DFT results

Task: estimate the GGA-PBEsol result for Mg$_2$AgAlS$_4$ in I$\bar{4}$2m.
Answer: K$_0$ 65 GPa

Task: estimate the r2SCAN+rVV10 result for the (10-10) surface of CaMgSc2Zn4 in R-3m (5.4 Å film).
Answer: work function φ 3.21 eV

Q: What does GGA-PBEsol give for a cadmium substitutional on copper in BaLaCuS$_3$ in Pnma (1 out of 8)?
A: The substitutional energy is 1.00 eV.

Task: estimate the HSE result for AcGaF$_6$(11$\bar{2}$0) in R$\bar{3}$m (10.7 Å thick film).
Answer: mean distance to the closest neighbouring atom 1.981 Å, geometric slab thickness excluding atomic radii 9.700 Å and shortest nearest-neighbor distance 1.870 Å

Task: estimate the HSE result for a substitutional iridium atom (site 3 of 3) in open-framework Si (Si24) (1 out of 60).
Answer: net spin magnetization integrated over the cell 1 μB and maximum local spin moment 0.126 μB

Task: estimate the r²SCAN result for the (110) surface of RhPdZnGa in F-43m (17.0 Å film).
Answer: E$_{surf}$ 1.36 J/m2

Q: What does r²SCAN give for a neutral selenium vacancy (site 2 of 5) in Pb$_5$SnSSe$_5$ in P1 (periodic cell with 36 atoms) (remark: doubtful: the cells may differ in a second way, such as a distortion that only some of them made, so their differences needn't come from the stated change)?
A: The theoretical largest spacing between adjacent energy levels near the Fermi level is 0.549 eV and the theoretical energy separation between the highest filled and lowest empty states is 0.549 eV.

Q: What does GGA-PBEsol give for BaMg$_2$AuZn(1 0 0) in I4mm (4.5 Å thick film)?
A: The DOS within ~0.2 eV of E$_F$ is 0.752 states/eV per atom.

Task: estimate the OFR2 result for a neutral selenium vacancy (site 3 of 6) in TaW$_3$S$_2$Se$_6$ in Pm (24 atoms per supercell, pure elements as reference) (remark: doubtful: it includes the strain energy of another functional's geometry).
Answer: formation enthalpy 2.60 eV

Task: estimate the LDA result for HfPdIn(10$\bar{1}$0) in P$\bar{6}$2m (6.6 Å thick film) (remark: doubtful: it includes the strain energy of another functional's geometry).
Answer: E$_{surf}$ 2.13 J/m2

Q: What does r²SCAN give for the (11-20) surface of CuGaTe2 in P3m1 (4.2 Å film)?
A: The ionization potential is 5.26 eV.

Q: What does r²SCAN give for the (10-10) surface of Y2SnC in P63/mmc (6.2 Å film)?
A: The work function φ is 3.46 eV.